DFT results

Q: What does PBEsol barriers and modes in the five-frequency model give for Pb in a dilute Ag–Pb alloy at 750 °C and −0.8 GPa (remark: positive pressure is hydrostatic tension)?
A: The log10 of the solute's D in cm²/s is -9.787.

Task: estimate the PBEsol barriers and modes in the five-frequency model result for Sn in Cu at 380 °C and −0.8 GPa (remark: positive pressure is hydrostatic tension).
Answer: log10 of the solute's D in cm²/s -16.11

Q: What does PBEsol barriers and modes in the five-frequency model give for Tl in a dilute Cu–Tl alloy at 425 °C and +0.7 GPa (remark: positive pressure is hydrostatic tension)?
A: The log10 of the solute's D in cm²/s is -14.61.

Q: What does PBEsol barriers and modes in the five-frequency model give for Sb in Ag at 275 °C and +1.5 GPa (remark: positive pressure is hydrostatic tension)?
A: The log10 of the solute's D in cm²/s is -15.16.

Q: What does PBEsol barriers and modes in the five-frequency model give for Sb in a dilute Cu–Sb alloy at 250 °C and +1 GPa (remark: positive pressure is hydrostatic tension)?
A: The log10 of the solute's D in cm²/s is -18.10.